Task: estimate the PBEsol result for SnZrO3 in P4mm, tetragonal.
Answer: lowest optical phonon frequency at Γ (imaginary shown as negative) -119.9 cm-1

Q: What does WC give for CaBi2O6 in P-31m, trigonal?
A: The lowest optical phonon frequency at Γ (imaginary shown as negative) is 65.04 cm-1.